With r2SCAN meta-GGA, we obtain for MoSi2-type Al2Fe(001) in I4/mmm, No. 139 (Al termination above Fe) a local magnetic moment of the topmost Fe atoms of 1.32 μ_B. Calculations on S vacancy in WSeS in P-3m1 (site 2d at 1/3 2/3 0.94) with r²SCAN+rVV10 with HSE06 band edges yield a zero-phonon line for hole capture in charge state -1 of 0.96 eV, a relaxation energy for hole capture in charge state -1 of 0.10 eV, a mean energy of the phonons coupled to hole capture by a centre of charge -1 of 22 meV, a lower bound on the Huang–Rhys factor S for hole capture in charge state -1 of 4.3, a classical hole capture barrier (q = -1) of 1.94 eV and an emission peak energy for radiative hole capture in charge state -1 of 0.87 eV. Calculations on a K-on-Li antisite defect in AlLiK2H6 in R-3m, No. 166 (μi fixed by the host's decomposition phases) with r²SCAN with HSE06 band edges yield a formation energy in the +2 charge state with the Fermi level at the valence band maximum of -0.34 eV, a formation energy in the 0 charge state with the Fermi level at the valence band maximum of 1.36 eV and a formation energy in the -1 charge state with the Fermi level at the valence band maximum of 5.94 eV. With r2SCAN meta-GGA, we obtain for Zr3HfN4(01-18) in R-3m, No. 166 (Zr3HfN4 termination above Zr3HfN4) an outward relaxation of surface N atoms relative to the slab center of 0.07 Å, an outward relaxation of surface Zr atoms relative to the slab center of -0.11 Å and an outward relaxation of surface Hf atoms relative to the slab center of -0.13 Å.